First-principles data

[r²SCAN] double perovskite Sr2CaTeO6, (11-1) facet: surface energy per unit area = 1.2 J/m²